Calculated properties

[LDA] HP3-silicon disulfide, Se_Si center, substituted fraction x = 1/8 (remark: doubtful): calculated widest DOS gap near the Fermi level E_F = 0.549 eV